Calculated properties

Q: What does DFT-PBEsol give for AlGa3N2AsSb (Pmm2) (remark: doubtful: the cell and its end members may not have kept one structure)?
A: The energy of mixing from Al4N2AsSb and Ga4N2AsSb in the Pmm2 structure is 39.49 meV/atom.